Formula  Space group  System  Functional  G (small strain) [GPa]
AlAs  No. 216  pure shear stress on the (110) plane in the [001] direction  r2SCAN meta-GGA  58